First-principles data

| formula | symmetry | method | remark | result |
|---|---|---|---|---|
| cubic bismuth copper oxide BiCu₃O₄ | Pm3̄n | r²SCAN | - | mean spins with what they induce (Cu) 0.66 μB |
| AgMnInCl6 | P42nm | r2SCAN+U | - | mean spins with what they induce (Mn) 5 μB |
| orthorhombic rhodium ruthenium oxide RhRuO₄ | Cmmm | r²SCAN | With all its spins parallel, the crystal lies 13 meV per spin above this order in r2SCAN, which is far less than in the model. So its spins don't follow the model, and none of these values can be relied on | mean spins with what they induce (Ru) 0.39 μB |
| cubic manganese zirconium chloride MnZr₆Cl₁₅ | Im3̄m | r²SCAN | - | mean spins with what they induce (Mn) 0.25 μB; mean spins with what they induce (Zr) 0.37 μB |
| CoICl | Pna21 | r2SCAN+U+rVV10 | - | mean spins with what they induce (Co) 3 μB |
| rhombohedral potassium vanadium bromide K₄VBr₆ | R3̄c | r2SCAN+U+rVV10 | - | mean spins with what they induce (V) 3 μB |
| cubic intermetallic LiGdNiSn | F4̄3m | r²SCAN | - | mean spins with what they induce (Gd) 7 μB |
| CrRu2Zn | P4/mmm | r²SCAN | - | mean spins with what they induce (Cr) 0.86 μB |